DFT results

Calculations on KTlIn2TeSe3 in C2 with r²SCAN+rVV10 yield a density of 5.94 g/cm³, an energy above competing phases of 14 meV/atom and a cohesive energy of 3.22 eV/atom. With PBEsol+DMFT at 600 K with a fixed double counting, we obtain for tetragonal Fe3Co2NiSi2 in #115 (double counting: fixed, bands: pbesol, kelvin: 600) a resistivity's change with a tenth of the assumed scattering rate of 5 %, a paramagnet's power factor at 600 K by DMFT of 4.3 μW/(cm K²) and a paramagnet's electronic thermal conductivity at 600 K by DMFT of 10.0 W/(m K).